Calculated properties

HISS predicts that rhodium substituting for hafnium in monoclinic HfO2 (spin-polarized, total moment 1 μB at charge state -2 and 0 μB at charge state -3, not the lowest-energy structure but a metastable one at charge state -3) (remark: a lower electronic state was found; one vibration describes it poorly; the host also self-traps holes; such values missed their lab check) has a free-to-bound emission linewidth at 0 K (hole capture in charge state -3) of 0.50 eV.